First-principles data

Q: What does MS-PBEl give for MgCu₅S₅Se (space group P3m1)?
A: The density of states within about 0.4 eV of the Fermi level is 0.687 states/eV per atom.

Task: estimate the DFT (r2SCAN) result for C14 TiCr₂ (space group P6₃/mmc) (-1% biaxial strain in the (0001) plane).
Answer: density of states within about 0.4 eV of the Fermi level 0.687 states/eV per atom, energy relative to the unstrained cell 2.799 meV/atom and mean in-plane stress, positive in tension -3.359 GPa

Task: estimate the LAK result for C₁₈H₁₂CuS₁₂ (space group P-1).
Answer: density of states within about 0.4 eV of the Fermi level 0.135 states/eV per atom

Task: estimate the rev-vdW-DF2 result for ordered TiSe₁.₅Te₀.₅ (space group P-6m2) (-1.2% uniaxial strain along [0001]).
Answer: density of states within about 0.4 eV of the Fermi level 0.674 states/eV per atom, energy relative to the unstrained cell 0.520 meV/atom and uniaxial stress, positive in tension -0.517 GPa